| Compound | Space group | Case | Theory | Remark | Result |
|---|---|---|---|---|---|
| TiCoNi2Al2 | Amm2 | +1.6% uniaxial strain along [010] | EAM (force field) | doubtful: it relaxed to a cell whose proportions differ from the given one's by over 8% | energy relative to the unstrained cell 0.716 meV/atom; uniaxial stress, positive in tension 1.053 GPa |
| Cd5SeTe4 | R3m | +0.8% biaxial strain parallel to (0001) | bond-order (force field) | - | energy relative to the unstrained cell 0.979 meV/atom; mean in-plane stress, positive in tension 0.592 GPa |
| Nb5MoC3N3 | P3m1 | -1.5% biaxial strain in the (0001) plane | SevenNet-l3i5 (machine-learned potential) | - | energy relative to the unstrained cell 6.761 meV/atom; mean in-plane stress, positive in tension -6.725 GPa |
| Hf2ZrS5Te | P3m1 | +2.4% biaxial strain in the (0001) plane | PBE+D3(BJ) | - | energy relative to the unstrained cell 9.904 meV/atom; mean in-plane stress, positive in tension 2.931 GPa |
| intermetallic Cu3Al5 | Pm | under uniaxial strain of +2% in the [100] direction | MACE-MPA-0 (machine-learned potential) | - | energy relative to the unstrained cell 1.364 meV/atom; uniaxial stress, positive in tension 1.489 GPa |
| MgZn4O5 (magnesium zinc oxide) | C2/m | -1.5% (001) biaxial strain, out-of-plane dimension fixed | DFT (PBEsol) | - | energy relative to the unstrained cell 5.807 meV/atom; mean in-plane stress, positive in tension -6.684 GPa |
| rhombohedral BiAlO3 | R3c | +2% biaxial strain in the (0001) plane, other dimensions held | DFT (PBEsol) | - | energy relative to the unstrained cell 11.24 meV/atom; mean in-plane stress, positive in tension 7.834 GPa |
| HfTiZr2O8 (hafnium titanium zirconium oxide) | I-42m | +1.5% strain along [001], no Poisson relaxation | PET-OMat-S (machine-learned potential) | - | energy relative to the unstrained cell 2.158 meV/atom; uniaxial stress, positive in tension 3.938 GPa |
| HfTiPtSe6 (hafnium titanium platinum selenide) | P3m1 | +3% biaxial strain parallel to (0001) | PBE+D3(BJ) | - | energy relative to the unstrained cell 16.74 meV/atom; mean in-plane stress, positive in tension 4.040 GPa |
| SnGe2 | P-6m2 | +2% biaxial strain in the (0001) plane, other dimensions held | GFN1-xTB (tight binding) | - | energy relative to the unstrained cell 9.150 meV/atom; mean in-plane stress, positive in tension 2.642 GPa |
| B2 MgAg | Pm-3m | -1.5% biaxial strain parallel to (001) | EAM (force field) | - | energy relative to the unstrained cell -0.436 meV/atom; mean in-plane stress, positive in tension 0.262 GPa |
| H2Mg2SiO5 | Imm2 | +1% biaxial strain in the (001) plane | r2SCAN meta-GGA | - | energy relative to the unstrained cell 0.945 meV/atom; mean in-plane stress, positive in tension 1.549 GPa |
| NaOH | R3m | applied [0001]–[11-20] shear of +2.25% | DFT (PBEsol) | - | energy relative to the unstrained cell 0.378 meV/atom; shear stress 0.545 GPa |
| intermetallic Mg10TlIn | C2 | -3.6% (001) biaxial strain, out-of-plane dimension fixed | r2SCAN meta-GGA | doubtful | energy relative to the unstrained cell 19.62 meV/atom |
| GaAlN2 (gallium aluminum nitride) | P3m1 | under uniaxial strain of +2% in the [0001] direction | SevenNet-l3i5+D3(BJ) (machine-learned potential) | - | energy relative to the unstrained cell 4.422 meV/atom; uniaxial stress, positive in tension 6.515 GPa |
| TaV2MoO6 | R3 | +1% uniaxial strain along [0001] | CHGNet 0.3.0 (machine-learned potential) | doubtful: it relaxed to a cell whose proportions differ from the given one's by over 8% | energy relative to the unstrained cell 0.262 meV/atom; uniaxial stress, positive in tension 0.678 GPa |
| zinc-blende GaSb | F-43m | +1.5% biaxial strain in the (001) plane | PW91 | - | energy relative to the unstrained cell 2.790 meV/atom; mean in-plane stress, positive in tension 1.095 GPa |
| CoNi3Si8 (cobalt nickel silicide) | Pmmm | -1% biaxial strain parallel to (001) | DFT (PBE) | - | energy relative to the unstrained cell 2.482 meV/atom; mean in-plane stress, positive in tension -2.827 GPa |
| WMo3N4 (tungsten molybdenum nitride) | P6_3mc | +2% biaxial strain parallel to (0001) | PET-MAD-S 1.6 (machine-learned potential) | - | energy relative to the unstrained cell 10.50 meV/atom; mean in-plane stress, positive in tension 8.097 GPa |
| Ge2Sb2Se2Te3 | Cm | +2.4% biaxial strain parallel to (001) | DFT (PBEsol) | - | energy relative to the unstrained cell 9.383 meV/atom; mean in-plane stress, positive in tension 2.189 GPa |
| W3S4Se2 | - | 2D form, +1.5% equibiaxial in-plane strain | Stillinger-Weber (force field) | - | energy relative to the unstrained cell 6.120 meV/atom; mean in-plane stress, positive in tension 2.155 N/m |
| Ga2Al2GeO8 | Cm | -0.8% biaxial strain parallel to (001) | SevenNet-l3i5 (machine-learned potential) | - | energy relative to the unstrained cell 1.403 meV/atom; mean in-plane stress, positive in tension -2.606 GPa |
| Ga8P7As | R3 | -1% biaxial strain parallel to (0001) | SevenNet-l3i5 (machine-learned potential) | - | energy relative to the unstrained cell 1.479 meV/atom; mean in-plane stress, positive in tension -1.227 GPa |
| CrMoN2 (chromium molybdenum nitride) | P-3m1 | +2.25% strain along [1-100], no Poisson relaxation | PET-OMat-S (machine-learned potential) | - | energy relative to the unstrained cell 5.403 meV/atom; uniaxial stress, positive in tension 8.104 GPa |